According to HSE, VO2F (space group Cc) has a computed direct band gap of 2.97 eV.

According to r²SCAN, La2SbH3 (space group P-3m1) has a computed direct band gap of 1.42 eV.